First-principles data

CuMo2SbO8 (space group C2/c) / DFT (r2SCAN) / calculated VBM–CBM gap 0.76 eV
InBF4 (space group Pmn21), electrons / HSE06 with spin–orbit coupling / S at carrier concentration 1e+18 cm⁻³ and T = 300 K -568 μV/K / S at carrier concentration 1e+19 cm⁻³ and T = 300 K -373 μV/K / S at carrier concentration 1e+20 cm⁻³ and T = 300 K -195 μV/K / S at carrier concentration 1e+21 cm⁻³ and T = 300 K -64 μV/K
BiAgCaSr (space group No. 216) / r2SCAN with spin–orbit coupling (remark: The undoped crystal's own electrons and holes change the coefficient by 10 μV/K or more up to 10¹⁹ per cm³ at 300 K, up to 10²⁰ at 600 K and up to 10²⁰ at 900 K, and the second set's often at heavier doping and lower temperature too. Those values, of which some even have their sign reversed, hang on the gap, and on giving electrons and holes the same relaxation time. r2SCAN usually makes a gap too narrow. HSE06 gives these bands a gap of 0.05 eV) / n$_{i}$ at 300 K 8.8e+18 cm⁻³ / n$_{i}$ at 600 K 4.4e+19 cm⁻³ / n$_{i}$ at 900 K 1.1e+20 cm⁻³
Tb$_{2}$CoS$_{2}$O$_{14}$Te$_{2}$ (space group No. 2) / r2SCAN+U and HSE06 / vibrational frequency with the highest IR intensity 1162 1/cm / highest infrared intensity among the vibrational modes 2283 km/mol / total IR intensity 14199 km/mol / highest polar LO phonon frequency 1228 1/cm
Ta$_{2}$La$_{2}$O$_{7}$F$_{2}$ (space group No. 12), evaluated at temperature T = 600 K / DFT (r2SCAN) / lattice thermal conductivity along the a axis 2.3 W/(m K) / lattice thermal conductivity κ$_{l}$ in the b direction 5.0 W/(m K) / κ$_{L}$,c 2.4 W/(m K)
PbZnBa (space group No. 194), conduction electrons / HSE06 with spin–orbit coupling / S at carrier concentration 1e+18 cm⁻³ and T = 600 K -39 μV/K / S at carrier concentration 1e+19 cm⁻³ and T = 600 K -40 μV/K / S at carrier concentration 1e+20 cm⁻³ and T = 600 K -49 μV/K / S at carrier concentration 1e+21 cm⁻³ and T = 600 K -76 μV/K
Nb2TeO8 (space group C2/m) / DFT (r2SCAN) / highest polar LO phonon frequency 952 1/cm
Sr5Ca3Si4 (space group Pm), electrons / HSE06 with spin–orbit coupling / max. power factor/τ (T = 300 K) 5.1 ×10¹⁰ W/(m K² s) / max. power factor/τ (T = 600 K) 17 ×10¹⁰ W/(m K² s) / max. power factor/τ (T = 900 K) 30 ×10¹⁰ W/(m K² s)